SiO2(101) (α-cristobalite, single SiOH: 4.9 nm⁻²), N atom (in Cl3H2MoN; bonded to 2 H and Mo) of the adsorbed product of the step O-MoCl4* + NH3 → O-MoCl3(NH2)* + HCl (earlier: MoCl5 binds at O-H and loses Cl as HCl), adsorption density 0.61 nm⁻²
functional: PBEsol ΔSCF on r2SCAN+rVV10 geometries
remark: not checked against measurements; the product may have lower forms
nitrogen 1s core-electron binding energy shift (ΔCEBE) from N bonded to 3 H in gaseous NH3: -1.08 eV

beta-Si3N4, B–P complex (BSi–PSi), charge 0, atom: N with 1 P at 1.63 Å, 1 Si at 1.76 Å and 1 B at 1.77 Å, 1.6 Å from the defect
functional: r2SCAN ΔSCF
remark: such values missed their lab check
N 1s binding energy shift with respect to the corresponding site in the pristine bulk: 0.28 eV
N 1s core-level shift with respect to the site-averaged pristine bulk value: 0.38 eV
initial-state N 1s binding-energy shift with respect to the corresponding site in the pristine crystal: 0.47 eV
final-state contribution to the N 1s core-level shift relative to the same site in the perfect crystal: -0.19 eV

amorphous HfO2 with 6.7 OH per nm², N atom (in C6H18HfN3; bonded to 2 C and Hf, and to Hf of the surface) of the adsorbed product of the step O-H* + Hf(NMe2)4 → O-Hf(NMe2)3* + HNMe2, coverage 0.84 per nm²
functional: PBEsol ΔSCF on r2SCAN+rVV10 geometries
remark: not checked against measurements; one small patch, and a learned potential made the glass; the product may have lower forms
N 1s core-level shift with respect to N bound to 2 C and Hf in gas-phase Hf(NMe2)4: -0.64 eV

bare Ru(0001), N atom (in C4H12N2Ti; bonded to 2 C and Ti) of the adsorbed product of the step Ti(NMe2)3* → Ti(NMe2)2* + NMe2* (earlier: Ti(NMe2)4 dissociates at its bond to NMe2), coverage 0.99 per nm²
functional: r2SCAN ΔSCF on r2SCAN+rVV10 geometries
remark: not checked against measurements; the product may have lower forms; the hole is probably overscreened in this small cell
Fermi-referenced N 1s BE plus the adsorbate-free surface's work function, minus the 1s BE of nitrogen bonded to 2 C and Ti in gas-phase TDMAT: -0.05 eV
final-state (screening) part of the N 1s shift (relative to N bonded to 2 C and Ti in gaseous Ti(NMe2)4, after adding the adsorbate-free surface's work function): -1.75 eV